DFT results

## Al<sub>4</sub>N<sub>5</sub>H<sub>3</sub> [P3], N vacancy
the study of a defect in HSE06 (on r2SCAN+rVV10's structures) results
HSE06 donor charge transition level below the conduction band minimum: 1.42 eV
defect acceptor ionization energy E<sub>A</sub> − E<sub>V</sub> calculated with HSE06: 4.10 eV
energy distance from the anion vacancy's deepest charge transition level to the closer band edge with the HSE06 hybrid functional: 1.42 eV

## PbMg<sub>3</sub>Ti<sub>4</sub>O<sub>12</sub> [R-3]
G0W0@r2SCAN (with r2SCAN's spin-orbit coupling added) results
calculated spin-orbit-corrected G0W0 minimum direct gap: 5.17 eV
calculated offset of the smallest direct gap above the band gap in G0W0 with SOC: 0.45 eV

## Zr4W3Re5 [R-3m], (11-20) surface
r²SCAN results
surface energy γ: 3.03 J m⁻²

## Tl2ScSbSe4 [R-3m]
r²SCAN results
r2SCAN electronic dielectric constant: 13.00

## LiScU<sub>2</sub>O<sub>4</sub>Cl<sub>8</sub> [P-1]
r2SCAN+rVV10 results
shear modulus G: 17 GPa
Young's modulus (Y): 42 GPa

## InGa7O11F2 [C2/m]
r2SCAN+rVV10 results
E<sub>form</sub>: -2.17 eV per atom

## Y<sub>5</sub>NiBi<sub>2</sub> [Pnma]
PBEsol results
bulk elastic modulus: 62 GPa

## LaNi<sub>2</sub>B<sub>2</sub>C(110) surface [I4/mmm], spin polarisation off
r²SCAN results
work function: 3.43 eV

## delafossite CuCrO<sub>2</sub>
r2SCAN+U results
density: 5.62 g/cm3
signed distance to the hull of all other phases (positive above): -50 meV atom⁻¹

## LaYTeO<sub>6</sub> [P2<sub>1</sub>2<sub>1</sub>2<sub>1</sub>]
r²SCAN results
calculated band-gap energy: 3.81 eV

## Ta2MnAl3 [R-3m], (12-32) surface
r²SCAN results
work function: 4.21 eV

## LaNbO<sub>4</sub> [Cmc2<sub>1</sub>]
r²SCAN results
r2SCAN electronic dielectric constant: 5.01

## Ru<sub>8</sub>CuAl [P2/m]
r²SCAN results
density: 11.12 g/cm3
signed distance to the hull of all other phases (positive above): 89 meV atom⁻¹
cohesive energy of the solid: 5.84 eV per atom
DOS at the Fermi level: 0.63 per eV per atom

## GaCrMo2O8 [Immm]
r2SCAN+U results
E<sub>form</sub>: -2.10 eV per atom

## Al<sub>3</sub>GeSe<sub>2</sub> [P3m1]
r²SCAN results
E<sub>form</sub>: -0.47 eV per atom

## Th<sub>2</sub>NiSi<sub>4</sub>Te<sub>2</sub> [I4/mmm]
r²SCAN results
V/N: 22.2 Å³/atom

## double perovskite Ba2CdWO6
r²SCAN results
E<sub>form</sub>: -2.65 eV per atom

## TlBa4InTa2O12 [P4/m], (210) surface
r²SCAN results
remark: may be polar
surface energy γ: 1.27 J m⁻²

## Zr<sub>4</sub>Fe<sub>6</sub>CoAl [P-3m1]
r²SCAN results
bulk elastic modulus: 131 GPa

## K2Ni2Si2O7 [P-31m]
r2SCANh results
calculated minimum direct band gap: 4.88 eV
density: 4.20 g/cm3
signed distance to the hull of all other phases (positive above): 35 meV atom⁻¹

## K<sub>2</sub>BeTiO<sub>4</sub>(100) surface [Pca2<sub>1</sub>]
r2SCAN+rVV10 results
remark: perhaps lowered by a distortion
surface energy γ: 0.67 J m⁻²

## K3IrO5 [P1], no spin
r²SCAN results
density: 4.11 g/cm3
cohesive energy of the solid: 3.91 eV per atom
DOS at the Fermi level: 1.333 per eV per atom

## LaAuO<sub>2</sub> [R-3m]
HSE06 results
calculated band-gap energy: 3.72 eV

## Pd<sub>3</sub>Cu<sub>2</sub>S [P4<sub>1</sub>32]
r²SCAN results
V/N: 14.8 Å³/atom